With SOGGA, we obtain for CuAu-type copper indium sulfide a lowest optical phonon at the zone centre (negative if imaginary) of 61.74 cm⁻¹.